monoclinic barium strontium niobium fluoride (BaSr2Nb6F20) (space group C2/c) by PBEsol => heat of formation -3.08 eV per atom